{"formula": "reaction NiCp2* → Ni(cyclo[CCHCHCHCH])(Cp)* + H* on Ni/Si-terminated NiSi(010) (axes b < a < c)", "xc": "rev-vdW-DF2", "remark": "this method puts whole depositions too far uphill; an adsorbate's ring lies on the surface, and has nearly left its metal", "energy change of the surface reaction, each species adsorbed on its own [eV]": -1.77}